Simulation summary

rhombohedral BiNbLi2O6 (space group R3, #146) by GW (G0W0 from PBE) → calculated minimum direct band gap 2.810 eV
tetragonal Sn2LaKO6 (space group P4/mmm, #123), P = 5 GPa by HSE06@PBE → calculated minimum direct band gap 3.724 eV
rhombohedral B2AsP (space group R3m, #160) by HSE06 → calculated minimum direct band gap 3.538 eV
MoSSe, sheet, +1.5% uniaxial strain in its plane, at right angles to a shortest lattice vector, other dimensions held by PBE → calculated minimum direct band gap 1.498 eV